Computed values

r2SCAN meta-GGA predicts that the neutral He_i defect in IrSiU (Pnma) (simulation box of 24 atoms) has a density of states within about 0.4 eV of the Fermi energy of 0.937 states/eV per atom, a degree of spin polarisation around EF of 36.59 %, a total spin moment per cell of 14.02 Bohr magnetons and a highest spin magnetic moment among all atomic sites of 1.925 Bohr magnetons.
r²SCAN+D3(BJ) predicts that a neutral Te interstitial in Ti2Pt2Se5Te3 (P3m1) (36-atom cell) has a density of states within about 0.4 eV of the Fermi energy of 0.379 states/eV per atom, a degree of spin polarisation around EF of 11.20 %, a total spin moment per cell of 0.763 Bohr magnetons and a highest spin magnetic moment among all atomic sites of 0.540 Bohr magnetons.